DFT results

Within DFT-HSE06, monoclinic Ba2Ag2S2Se (C2/m) (-1.5% biaxial strain in the (001) plane) is found to have a calculated band gap Eg of 1.98 eV.
rhombohedral ordered K0.2Na0.8Cl (R-3m) was studied in DD-r²SCANH+SOC, where its calculated band gap Eg equals 8.67 eV.